Computed values

With rev-vdW-DF2//r2SCAN+rVV10, we obtain for the reaction [CH3O3S]* + Ru(tmm)(CO)3 → [CH3O3S]Ru(tmm)(CO)2* + CO (Ru(tmm)(CO)3 = tricarbonyl(trimethylenemethane)ruthenium) at a full inhibitor layer of methanesulfonic acid (bound by MeSO3H + OH* → CH3SO3* + H2O; 3.4 per nm²) on amorphous SiO2 with 4.1 OH per nm² (1.45 nm² cell) (remark: not checked against measurements; one patch of a glass that a learned potential made; the slab has a lower form) a reaction energy to the adsorbed products, relative to the separated reactants of 1.44 eV and an overall reaction energy, separated reactants to separated products of 1.60 eV.
With HSE06 on r2SCAN geometries, we obtain for an O atom (bonded to 2 In and 2 Zn; 3.47 Å from the defect) at an O vacancy (charge +2; the missing O was bonded to 1 In, 1 Ga and 1 Zn; nearest metals Ga at 2.1 Å, In at 2.5 Å, Zn at 2.5 Å, In at 3.3 Å and Ga at 3.4 Å) in amorphous InGaZnO4 of low density (4.75 g/cm³) (remark: such values missed their lab check; a learned potential made the glass) a NQCC C_Q for ¹⁷O of 2.63 MHz.